DFT results

Formula  Symmetry  Method  Volume [Å³ per atom]
Li₅PSe  P4/mmm  PBEsol  15
ScInTe₂  R3̄m  PBEsol  29